formula  space group  case  theory  remark  E_surf [J/m²]
orthorhombic BaCaSn  Pnma  (001) surface plane, 9.6 Å film  HSE03  doubtful: it includes the strain energy of another functional's geometry  0.6